Computed values

According to HSE06 hybrid DFT, a neutral antimony vacancy (site 1 of 3) in InGa4P2Sb3 [R3m] (30-atom supercell, referenced to the pure elements) (remark: doubtful: it includes the strain energy of another functional's geometry) has an E_form of 3.41 eV.
At the HISS level, the K2PtSb2(010) surface [Cmcm] (14.5 Å thick) shows a calculated minimum direct band gap of 1.307 eV.
At the PET-OMAD-S (machine-learned potential) level, LaYMo2N6 [Pm] shows a polycrystalline transverse sound velocity of 2.916 km/s and an elastic Debye temperature θ_D of 386.7 K.
At the r²SCAN+rVV10 level, La3Pt2NiZnSn2 [Amm2] shows an average volume per atom of 22.3 A^3/atom.
According to HSE06 hybrid DFT, zirconium incorporated on the aluminum sublattice in paraelectric barium aluminum oxide (on 1 of 12 sublattice sites) (remark: doubtful: two programs disagree under PBEsol) has a ΔE_sub of 1.69 eV.
At the BEEF-vdW level, the Al6P5Sb(100) surface [C2] (5.9 Å thick) shows an electron affinity of 5.22 eV.
At the r2SCAN meta-GGA level, the YCo4Sn6(001) surface [I-42m] (13.9 Å thick) shows a specific surface energy of 1.00 J m⁻².
At the HSE06 hybrid DFT level, a (100) film of Co2Pd2Ni5 (about 10 Å thick (on the ordered crystal's own axes), with Pt for the outermost Co) shows a calculated energy band gap of 0.00 eV.
At the DFT (PBEsol) level, AgIn [P6/mmm] shows a density of states within about 0.4 eV of the Fermi energy of 0.355 states/eV per atom.
At the r2SCAN meta-GGA level, HfTaN2 [P-3m1] shows a unit-cell edge length a of 2.999 Å, a lattice constant c of 5.828 Å, a crystal density of 14.17 g/cm^3, a nearest-neighbor distance averaged over all atoms of 2.246 Å and a shortest interatomic contact of 2.229 Å.
At the MACE-MPA-0 (machine-learned potential) level, neutral aluminum on the gallium site in a sheet of GaAlSe3 (60-atom supercell, referenced to the pure elements) shows an E_form of -0.65 eV.
According to HSE06 hybrid DFT, Mg2AuGaSe4 [I-42m] has a calculated maximum gap around the Fermi energy of 1.885 eV and a calculated energy of the lowest unoccupied state relative to the highest occupied state of 1.885 eV.